r2SCAN+rVV10 run on clean Si-Co-Si trilayer-terminated CoSi2(111), O atom (in Cl2MoO; bonded to Mo, and to Si and Co of the surface) of reacted MoOCl4 (split into Cl2MoO (on Co and Si), Cl (on Si) and Cl (on Co and Si)), adsorbed at a surface density of 0.91 × 10¹⁴ per cm² (remark: other products may be lower) finished: interatomic distance between bonded O and Mo atoms = 1.99 Å, O–Si bond length to the surface = 1.69 Å, O–Co bond length to the surface = 1.96 Å, Δz above the uppermost heavy atom of the adsorbate-free surface = 1.1 Å